r2SCAN gives Pt4ZnGaSi (P4/mmm) a phonon-limited resistivity at 300 K along the best direction in r2SCAN of 3.83 μΩ cm, a ratio of the highest to the lowest resistivity by direction in r2SCAN of 1.75, a phonon-limited resistivity at 77 K by Ziman's formula in r2SCAN of 0.99 μΩ cm, a rise of the phonon-limited resistivity with temperature at 300 K in r2SCAN of 0.356 % per K, a Drude lifetime of the electrons at 300 K in r2SCAN of 20.3 fs and a plasma energy in r2SCAN of 6.71 eV.

r2SCAN predicts that NbZr$_2$ScC$_4$ (I4/mmm, No. 139) has a phonon-limited resistivity at 300 K along the best direction in r2SCAN of 31.69 μΩ cm, a ratio of the highest to the lowest resistivity by direction in r2SCAN of 1.29, a phonon-limited resistivity at 77 K by Ziman's formula in r2SCAN of 4.57 μΩ cm, a rise of the phonon-limited resistivity with temperature at 300 K of 0.43 % per K, a Drude lifetime of the electrons at 300 K in r2SCAN of 12.7 fs and a plasma energy in r2SCAN of 3.21 eV.

r2SCAN predicts that Th$_2$GeAs (R$\bar{3}$m, No. 166) has a phonon-limited resistivity at 300 K along the best direction in r2SCAN of 18.83 μΩ cm, a ratio of the highest to the lowest resistivity by direction in r2SCAN of 1.1, a phonon-limited resistivity at 77 K by Ziman's formula in r2SCAN of 3.49 μΩ cm, a rise of the phonon-limited resistivity with temperature at 300 K in r2SCAN of 0.354 % per K, a Drude lifetime of the electrons at 300 K in r2SCAN of 14.4 fs and a plasma energy in r2SCAN of 4.11 eV.

r2SCAN gives ScCoAl4Si (P4/mmm) a phonon-limited resistivity at 300 K along the best direction in r2SCAN of 8.91 μΩ cm, a ratio of the highest to the lowest resistivity by direction in r2SCAN of 4.39, a phonon-limited resistivity at 77 K by Ziman's formula in r2SCAN of 1.24 μΩ cm, a rise of the phonon-limited resistivity with temperature at 300 K in r2SCAN of 0.39 % per K, a Drude lifetime of the electrons at 300 K in r2SCAN of 17.9 fs and a plasma energy in r2SCAN of 4.77 eV.

r2SCAN predicts that Rh$_3$Ca$_4$H$_{12}$ (Im$\bar{3}$m, No. 229) has a phonon-limited resistivity at 300 K along the best direction in r2SCAN of 3.77 μΩ cm.

r2SCAN predicts that CaAl4 (I4/mmm) has a phonon-limited resistivity at 300 K along the best direction in r2SCAN of 18.46 μΩ cm, a ratio of the highest to the lowest resistivity by direction in r2SCAN of 2.6, a phonon-limited resistivity at 77 K by Ziman's formula in r2SCAN of 3.90 μΩ cm, a rise of the phonon-limited resistivity with temperature at 300 K of 0.36 % per K, a Drude lifetime of the electrons at 300 K in r2SCAN of 9.7 fs and a plasma energy in r2SCAN of 4.66 eV.

r2SCAN gives B2 AgMg (Pm$\bar{3}$m, No. 221) a phonon-limited resistivity at 300 K along the best direction in r2SCAN of 3.74 μΩ cm.

r2SCAN predicts that Th2BeAl2Si (Imm2) has a phonon-limited resistivity at 300 K along the best direction in r2SCAN of 19.50 μΩ cm, a ratio of the highest to the lowest resistivity by direction in r2SCAN of 1.25, a phonon-limited resistivity at 77 K by Ziman's formula in r2SCAN of 2.94 μΩ cm, a rise of the phonon-limited resistivity with temperature at 300 K of 0.39 % per K, a Drude lifetime of the electrons at 300 K in r2SCAN of 37.9 fs and a plasma energy in r2SCAN of 2.42 eV.

r2SCAN predicts that Ni$_2$Mg$_2$LiSb$_2$ (R3m, No. 160) has a phonon-limited resistivity at 300 K along the best direction in r2SCAN of 9.38 μΩ cm, a ratio of the highest to the lowest resistivity by direction in r2SCAN of 1.02, a phonon-limited resistivity at 77 K by Ziman's formula in r2SCAN of 1.41 μΩ cm, a rise of the phonon-limited resistivity with temperature at 300 K in r2SCAN of 0.37 % per K, a Drude lifetime of the electrons at 300 K of 26.4 fs and a plasma energy in r2SCAN of 4.43 eV.

r2SCAN predicts that Th$_2$SbTe (Fm$\bar{3}$m, No. 225) has a phonon-limited resistivity at 300 K along the best direction in r2SCAN of 22.87 μΩ cm, a ratio of the highest to the lowest resistivity by direction in r2SCAN of 1, a phonon-limited resistivity at 77 K by Ziman's formula in r2SCAN of 4.80 μΩ cm, a rise of the phonon-limited resistivity with temperature at 300 K in r2SCAN of 0.343 % per K, a Drude lifetime of the electrons at 300 K in r2SCAN of 12.4 fs and a plasma energy in r2SCAN of 4.15 eV.

r2SCAN predicts that NbBeB (I41md) has a phonon-limited resistivity at 300 K along the best direction in r2SCAN of 10.38 μΩ cm.

r2SCAN predicts that ZnPt$_2$Li (P4/mmm, No. 123) has a phonon-limited resistivity at 300 K along the best direction in r2SCAN of 4.14 μΩ cm, a ratio of the highest to the lowest resistivity by direction in r2SCAN of 1, a phonon-limited resistivity at 77 K by Ziman's formula in r2SCAN of 0.82 μΩ cm, a rise of the phonon-limited resistivity with temperature at 300 K in r2SCAN of 0.35 % per K, a Drude lifetime of the electrons at 300 K of 25.8 fs and a plasma energy in r2SCAN of 6.77 eV.

r2SCAN gives Mg$_4$As$_2$N (I4/mmm, No. 139) a phonon-limited resistivity at 300 K along the best direction in r2SCAN of 55.56 μΩ cm, a ratio of the highest to the lowest resistivity by direction in r2SCAN of 1.43, a phonon-limited resistivity at 77 K by Ziman's formula in r2SCAN of 9.31 μΩ cm, a rise of the phonon-limited resistivity with temperature at 300 K of 0.37 % per K, a Drude lifetime of the electrons at 300 K in r2SCAN of 9.2 fs and a plasma energy in r2SCAN of 2.93 eV.

r2SCAN predicts that NbGeSb (P4/nmm) has a phonon-limited resistivity at 300 K along the best direction in r2SCAN of 33.31 μΩ cm, a ratio of the highest to the lowest resistivity by direction in r2SCAN of 1.64, a phonon-limited resistivity at 77 K by Ziman's formula in r2SCAN of 5.14 μΩ cm, a rise of the phonon-limited resistivity with temperature at 300 K in r2SCAN of 0.372 % per K, a Drude lifetime of the electrons at 300 K in r2SCAN of 27.0 fs and a plasma energy in r2SCAN of 2.18 eV.

r2SCAN predicts that ScBC (P63/mmc) has a phonon-limited resistivity at 300 K along the best direction in r2SCAN of 6.19 μΩ cm, a ratio of the highest to the lowest resistivity by direction in r2SCAN of 1.14, a phonon-limited resistivity at 77 K by Ziman's formula in r2SCAN of 0.16 μΩ cm, a rise of the phonon-limited resistivity with temperature at 300 K of 0.56 % per K, a Drude lifetime of the electrons at 300 K in r2SCAN of 34.5 fs and a plasma energy in r2SCAN of 4.69 eV.

r2SCAN predicts that Cu$_2$SrNaP$_2$ (P$\bar{3}$m1, No. 164) has a phonon-limited resistivity at 300 K along the best direction in r2SCAN of 9.31 μΩ cm, a ratio of the highest to the lowest resistivity by direction in r2SCAN of 266.16, a phonon-limited resistivity at 77 K by Ziman's formula in r2SCAN of 1.60 μΩ cm, a rise of the phonon-limited resistivity with temperature at 300 K in r2SCAN of 0.39 % per K, a Drude lifetime of the electrons at 300 K in r2SCAN of 23.3 fs and a plasma energy in r2SCAN of 3.88 eV.